DFT results

| formula | symmetry | system | functional | result |
|---|---|---|---|---|
| Fe8Ga | P-3m1 | (11-20) surface | r²SCAN | WF 4.76 eV |
| tetragonal Zn2GeSiAs4 | I-4, tetragonal | (121)-oriented surface | r²SCAN | surface formation energy 0.85 J/m^2 |
| monoclinic Hf16CsSi16Sb9Te7 | Cm, monoclinic | - | r²SCAN+rVV10 | B0 42 GPa |
| tetragonal strontium zinc oxide SrZnO2 | I-42d, tetragonal | (110)-oriented surface | r²SCAN | surface formation energy 0.83 J/m^2 |
| W8Mo5Te26 | Ama2 | - | HSE | calculated minimum direct band gap 1.48 eV; calculated band gap in the presence of spin-orbit coupling 1.17 eV |
| ZnAlSbTe | R3m | - | G₀W₀@r²SCAN (with r²SCAN's spin-orbit coupling added) | calculated energy of the minimum direct gap above Eg in G₀W₀ with SO coupling 0.00 eV |
| LaI2Cl | Cmcm | - | r²SCAN+rVV10 | calculated energy gap 2.91 eV |
| Al2V4O9 | P-3c1 | - | HSE | calculated energy gap 2.21 eV |